[r2SCAN] Zr5TiN6 (zirconium titanium nitride) (C2/m, #12): absorption of a small sphere in water (400 to 700 nm) = 62 μm²/μm³, absorption of a small sphere in water (700 to 1350 nm) = 1.0 μm²/μm³
[r2SCAN] gamma-Cu2O7V2: elastic constant (C24) = 4.6 GPa, elastic constant (C25) = 6.3 GPa, elastic constant (C26) = -0.5 GPa, elastic constant (C34) = 8.5 GPa, elastic constant (C35) = 34.7 GPa, elastic constant (C36) = 3.5 GPa
[r2SCAN] ScCoSn4 (I4/mcm): mean Bader basin volume (Sc) = 12.8 Å³, mean Bader basin volume (Co) = 14.7 Å³, mean Bader basin volume (Sn) = 25.8 Å³
[r2SCAN+U] CrVO3 (chromium vanadium oxide) (R-3, #148): shear modulus = 109 GPa, Young's modulus = 281 GPa, Poisson ratio = 0.30, density = 5.05 g/cm³, hydrostatic bulk modulus = 229 GPa, universal anisotropy index = 0.08
[r2SCAN+rVV10] C9H6CrO3 (P21/m, #11): mean electron mass = 3.10 m_e
[HSE06] Fe3Mn2O24P6Sb (R3, #146): theoretical band gap = 3.51 eV
[r2SCAN] Y-Ir-Zn compound YIrZn (Cmcm, #63) (remark: metallic, and in good metals electrons carry most of the heat): electronic thermal conductivity by Wiedemann Franz at 300 K = 24 W/(m K), bulk over shear modulus = 2.59, longitudinal sound speed = 4.34 km/s, transverse sound speed = 2.19 km/s, mean sound speed = 2.46 km/s, Debye temperature = 275 K, minimum lattice thermal conductivity = 0.68 W/(m K)
[r2SCAN+rVV10 shifted to the HSE06 gap] RbNbCl6 (rubidium niobium chloride) (C2/c, #15): onset of direct absorption at 1 per μm = 3.39 eV, theoretical onset above band gap = 0.08 eV, onset of direct absorption at 10 per μm = 3.49 eV, direct absorption at 589 nm = 0.00 per μm, efficiency of an ideal solar cell 0.5 μm thick by direct absorption = 1.8 %
[r2SCAN+rVV10] K3AcPu2S6 (C2/m): energy above hull = 9 meV/atom, cohesive energy = 4.74 eV/atom, density = 5.04 g/cm³, formation energy with spin-orbit coupling = -2.023 eV/atom
[r2SCAN] AgTi4S8 (C2/m) (remark: metallic, and in good metals electrons carry most of the heat): bulk over shear modulus = 1.87, longitudinal sound speed = 4.73 km/s, transverse sound speed = 2.64 km/s, mean sound speed = 2.94 km/s, Debye temperature = 323 K, minimum lattice thermal conductivity = 0.76 W/(m K)
[r2SCAN] Ca2EuRuO6 (calcium europium ruthenium oxide) (Pc, #7): electrons per atom (filled shells, O 2p) = 5.0, band centre from the valence band top (filled shells, O 2p) = -2.55 eV
[r2SCAN] Ag2MgSe4Te (Imma, #74): elastic constant (C11) = 95.8 GPa, elastic constant (C12) = 56.3 GPa, elastic constant (C13) = 39.3 GPa, elastic constant (C22) = 95.0 GPa, elastic constant (C23) = 49.0 GPa, elastic constant (C33) = 106 GPa
[r2SCAN] Ti-Pt-Sn compound Ti6PtSn (Pm-3, #200): net moment = 0.06 μB/atom
[r2SCAN] La-Co-Ru-Pt compound La8CoRuPt2 (P2/m, #10): elastic constant (C11) = 21.1 GPa, elastic constant (C12) = 28.7 GPa, elastic constant (C13) = 21.6 GPa, elastic constant (C22) = 66.7 GPa, elastic constant (C23) = 35.1 GPa, elastic constant (C33) = 71.0 GPa
[r2SCAN+U] KMnPuBr6 (potassium manganese plutonium bromide) (P-31c, #163): mean Bader basin volume (K) = 23.2 Å³, mean Bader basin volume (Mn) = 12.5 Å³, mean Bader basin volume (Pu) = 21.6 Å³, mean Bader basin volume (Br) = 42.4 Å³
[r2SCAN] La4CoSnSb (lanthanum cobalt tin antimonide) (Cmcm, #63): states at the Fermi level = 0.46 per eV per atom